Simulation summary

With transition-state theory on ωB97M-V//r2SCAN+rVV10, we obtain for diethyl disulfide adsorbed on methylated amorphous SiO2 (a model of SiOCH), with 2.8 Si-CH3 and 1.4 OH per nm² (1.45 nm² cell) (remark: not checked against measurements; one patch of a glass that a learned potential made; the slab may have a lower form) an activation energy of non-dissociative desorption at 250 °C (Arrhenius) of 0.68 eV, a log10 of the rate constant for non-dissociative desorption in s⁻¹ at 150 °C of 8.9, a log10 of the rate constant for non-dissociative desorption in s⁻¹ at 250 °C of 10.5, a log10 of the rate constant for non-dissociative desorption in s⁻¹ at 350 °C of 11.5 and a log10 of the rate constant for non-dissociative desorption in s⁻¹ at 450 °C of 12.3.

With non-spin-polarized r2SCAN+rVV10//rev-vdW-DF2 in VASP, we obtain for the reaction CH3C* → CH3* + C* on IrSi(011) (remark: the same calculation in rev-vdW-DF2 missed its lab check; these minima needn't be the lowest) a forward barrier height from the neighboring reactant-side minimum to the saddle point of 1.689 eV and a reverse barrier from the local minimum just after the transition state of 1.160 eV.